Ca4Rh7Sn6 (#229) by r2SCAN → density of states at the Fermi energy including spin-orbit interaction 0.35 per eV per atom
C3H4CdIN3S (#14) by r2SCAN+rVV10 → Cd 4d PDOS per atom integrated over occupied states 10, centroid of the occupied Cd 4d PDOS (E_VBM = 0) -7.38 eV, C 2p PDOS per atom integrated over occupied states 2.6, centroid of the occupied C 2p PDOS (E_VBM = 0) -5.72 eV, N 2p PDOS per atom integrated over occupied states 3.3, centroid of the occupied N 2p PDOS (E_VBM = 0) -5.27 eV
C9H13Cl2CuN3 (#2) by r2SCAN+rVV10 → C 2p PDOS per atom integrated over occupied states 2.7, centroid of the occupied C 2p PDOS (E_VBM = 0) -5.63 eV, Cl 3p PDOS per atom integrated over occupied states 5.7, centroid of the occupied Cl 3p PDOS (E_VBM = 0) -1.64 eV
Fr2AsCl5 (#107) by r2SCAN+rVV10 shifted to the HSE06 gap → refractive index for 589 nm light polarised normal to the c axis 1.92, RI at 589 nm (along c) 1.75
VPd5Pt6 (#65) by r2SCAN → bulk resistivity times mean free path along the axis where the product is largest 11.0 ×10⁻¹⁶ Ω m²
Ba3CaZn4 (#123) by r2SCAN → nearest-neighbour Zn–Zn distance 2.93 Å, nearest-neighbour Ca–Zn distance 3.18 Å, nearest-neighbour Ba–Zn distance 3.48 Å
CaH2P4O12 (#14) by HSE06 → calculated direct gap E_g^dir 7.78 eV, calculated E_g (with SOC) 7.78 eV
Mn(CO3)2 (#148) by r2SCAN + spin-orbit coupling → magnetic anisotropy constant K 0.047 MJ/m³, magnetic anisotropy ΔE 0.027 meV per magnetic atom, μ₀M_spin 0.39 T
Hf4InC2Te (#187) by r2SCAN → σ_abs/V for a small spherical nanoparticle in water at λ = 400–700 nm 18 μm²/μm³, σ_abs/V for a small spherical nanoparticle in water at λ = 700–1350 nm 5.7 μm²/μm³
K4Sc3PaS8 (#166) by r2SCAN → net magnetization 0.052 T, degree of spin polarisation at the Fermi energy 69 %
Sc3Rh4Bi (#166) by r2SCAN → spectral reflectance R(λ) at 450 nm 39 %, spectral reflectance R(λ) at 550 nm 51 %, spectral reflectance R(λ) at 633 nm 44 %, spectral reflectance R(λ) at 650 nm 44 %
C10H14CoN8O2 (#12) by r2SCAN+rVV10 → nearest-neighbour C–H distance 1.09 Å, nearest-neighbour C–N distance 1.17 Å, nearest-neighbour C–O distance 1.25 Å, nearest-neighbour Co–N distance 2.08 Å
Tl5CeSe4 (#12) by r2SCAN+rVV10 → average QTAIM atomic volume of Tl 31.4 Å^3, average QTAIM atomic volume of Ce 21.3 Å^3, average QTAIM atomic volume of Se 33.3 Å^3
CaHf4Ir5 (#123), iridium-193 Mössbauer spectra by r2SCAN → mean isomer shift δ with respect to metallic iridium 1.23 mm/s
YPd2Cu (#139) by r2SCAN → volume per atom 16.9 Å³ per atom
V5S8 (P-1) by r2SCAN → V 3d partial density of states at the Fermi level per eV per V atom 0.51, S 3p partial density of states at the Fermi level per eV per S atom 0.13